Calculated properties

MgVO₃ (space group Pnma); r2SCAN+U, with HSE06's ε∞; highest vibration at Γ, with the longitudinal shift: 867 cm⁻¹; largest principal refractive index: 2.49
SrGdTiVO₆ (space group P2₁); r2SCAN+U, with HSE06's ε∞; highest vibration at Γ, with the longitudinal shift: 765 cm⁻¹; largest principal refractive index: 2.26
PdUS₂ (space group P2₁/c); r2SCAN, with PBEsol+U's ε∞; highest vibration at Γ, with the longitudinal shift: 314 cm⁻¹; largest principal refractive index: 4.48
FeV₃O₈ (space group P1); r2SCAN+U, with HSE06's ε∞; highest vibration at Γ, with the longitudinal shift: 859 cm⁻¹; largest principal refractive index: 2.80
Li₆Mg₃CrGe₂O₁₂ (space group Pm); r2SCAN+U, with HSE06's ε∞; highest vibration at Γ, with the longitudinal shift: 837 cm⁻¹
Fe₂MoO₆ (space group Pbcn); r2SCAN+U, with PBEsol+U's ε∞; highest vibration at Γ, with the longitudinal shift: 812 cm⁻¹
NaGdTiMoO6 (space group P21); r2SCAN+U, with HSE06's ε∞; highest vibration at Γ, with the longitudinal shift: 772 cm⁻¹; largest principal refractive index: 2.69
nickel tantalate (space group Pbcn); r2SCAN+U, with HSE06's ε∞; highest vibration at Γ, with the longitudinal shift: 889 cm⁻¹; largest principal refractive index: 2.18
AlCrV2O8 (space group C2/m); r2SCAN+U, with HSE06's ε∞; highest vibration at Γ, with the longitudinal shift: 1068 cm⁻¹; static birefringence: 0.14
terbium orthoferrite (space group R3c); r2SCAN+U, with HSE06's ε∞; highest vibration at Γ, with the longitudinal shift: 670 cm⁻¹
CuBe₄O₅ (space group P-4m2); r2SCAN+U, with HSE06's ε∞; highest vibration at Γ, with the longitudinal shift: 1079 cm⁻¹; width of negative permittivity between 770 and 1250 cm⁻¹: 208 cm⁻¹
KFe3Ti3NbO12 (space group R3); r2SCAN+U, with HSE06's ε∞; highest vibration at Γ, with the longitudinal shift: 789 cm⁻¹; largest principal refractive index: 2.40
NdGd₃Ge₄O₁₄ (space group R-3m); r2SCAN, with HSE06's ε∞; highest vibration at Γ, with the longitudinal shift: 716 cm⁻¹
Na₆Cu₃Ti₂GeO₁₂ (space group P-1); r2SCAN+U, with HSE06's ε∞; highest vibration at Γ, with the longitudinal shift: 678 cm⁻¹; static birefringence: 2.88
Ba₂VWO₆ (space group Fm-3m); r2SCAN+U, with HSE06's ε∞; highest vibration at Γ, with the longitudinal shift: 731 cm⁻¹; largest principal refractive index: 2.55
CaMgMn2O4 (space group Cmmm); r2SCAN, with HSE06's ε∞; highest vibration at Γ, with the longitudinal shift: 609 cm⁻¹